First-principles data

1. t-zirconia, Sb substituting for Zr (SbZr): r²SCAN with HSE06 band edges (remark: such peaks were too low in GaN; this method missed its lab check on levels) PL peak position for radiative hole capture by the -1 charge state 2.07 eV
2. 2H-molybdenum disulfide, Mg substituting for Mo (MgMo): r²SCAN+rVV10 with HSE06 band edges (remark: such peaks were too low in GaN) PL peak position for radiative hole capture by the -2 charge state 0.89 eV
3. GaN (gallium nitride), C substituting for N (CN): r²SCAN with HSE06 band edges (remark: such peaks were too low in GaN; this method missed its lab check on levels) vertical emission energy for radiative electron capture by the 0 state 1.80 eV
4. beta-Ga2O3 (C2/m), Ca on Ga's site, on the 4i site with 6 O neighbours at a mean 2.00 Å: r²SCAN with HSE06 band edges + a polaron self-interaction correction (remark: such peaks were too low in GaN; this method missed its lab check on levels) vertical emission energy for radiative electron capture by the 0 state 1.87 eV
5. tetragonal hafnium oxide, Ti at an interstitial site (Ti(i)): r²SCAN with HSE06 band edges (remark: a lower state may be missing; a charge may not be stable; such peaks were too low in GaN) PL peak position for radiative hole capture by the +3 charge state 2.27 eV
6. tetragonal perovskite lead titanate, Cl substituting for O (ClO), at the 1b Wyckoff position with 1 Ti nearest neighbours, average distance 1.76 Å: r²SCAN with HSE06 band edges + a polaron self-interaction correction (remark: such peaks were too low in GaN; this method missed its lab check on levels) PL peak position for radiative hole capture by the 0 charge state 1.89 eV
7. h-BN (P63/mmc), interstitial Au: r²SCAN+rVV10 with HSE06 band edges (remark: a lower state may be missing; such peaks were too low in GaN) PL peak position for radiative hole capture by the 0 charge state 2.16 eV
8. ordered Sc0.125Al0.875N (#8), Zn substituting for Sc (ZnSc), ordered alloy: r²SCAN with HSE06 band edges + a polaron self-interaction correction (remark: such peaks were too low in GaN; this method missed its lab check on levels) vertical emission energy for radiative electron capture by the 0 state 3.38 eV